Simulation summary

r2SCAN meta-GGA predicts that AgTlVF6 in F-43m (-4.5% biaxial strain in the (111) plane, other dimensions held) has an average nearest-neighbour interatomic distance of 2.005 Å, a shortest V nearest-neighbour distance of 1.834 Å and a longest V–X distance (X = first-shell neighbor) of 1.843 Å.